NbTiN2 in P-6m2; GGA-PBEsol; bulk resistivity at room temperature: 23 μΩ-cm